Calculated properties

## NbO2 (space group P42/mnm), on the lattice of VO2
DFT-PBE results
⟨d_NN⟩: 1.891 Å
⟨d_NN⟩ (Nb site, 6-fold coordination): 1.939 Å

## NbCr2C3 (space group P-62m), at 10 GPa
DFT (r2SCAN) results
a-axis length: 4.845 Å
c-axis length: 2.687 Å
volumetric mass density: 7.080 g/cm³
⟨d_NN⟩: 2.080 Å
⟨d_NN⟩ (Cr site, 6-fold coordination): 2.058 Å

## TiSn3S8 (space group R-3m)
vdW-DF-cx results
computed smallest valence-to-conduction band gap at the same k-point: 0.588 eV

## Pt7Ni (space group P2/m), +2% biaxial strain in the (001) plane
MEAM (force field) results
volume: 14.8 Å3/atom